Calculated properties

crystal; case; theory; remark; overall reaction energy per atom removed [eV]
amorphous HfF₄ (a-HfF₄); reaction Hf* + 4 F* + 2 SiH4(g) → Hf vacancy + HfH2F2(g) + 2 SiH3F(g) at a top Hf atom (originally bonded to 6 F), surface unit cell of 1.39 nm²; ωB97M-V//r2SCAN+rVV10; "r2SCAN+rVV10 missed its lab check on which materials etch; one site of one small amorphous model"; 5.04